{"formula": "adsorbate-free Rh(111)", "case": "surface Rh atom (bonded to 9 Rh, and to F of the adsorbate; level with the adsorbate-free surface's top heavy atom; one of 6 alike) beside the adsorbed product of the step WF5* → WF4* + F* (earlier: WF6 dissociates at its bond to F), coverage 1.01 per nm²", "xc": "r²SCAN+rVV10", "remark": "the product may have lower forms", "shortest Rh–Rh bond length [angstrom]": 2.60, "longest Rh–Rh bond [angstrom]": 2.73, "r(Rh_surf–F_ads) [angstrom]": 2.24}